Computed values

When WVTe4 [Cmm2] is calculated with PBEsol+DMFT, the largest lasting moment of a d shell in the paramagnet is 0.514 μB, the largest instantaneous moment of a d shell is 1.959 μB and the mass enhancement of the quasiparticles is 1.320.

When Co<sub>4</sub>NiCu<sub>3</sub> [R-3m] is calculated with PBEsol+DMFT, the largest lasting moment of a d shell in the paramagnet is 0.929 μB, the largest instantaneous moment of a d shell is 1.628 μB and the mass enhancement of the quasiparticles is 2.442.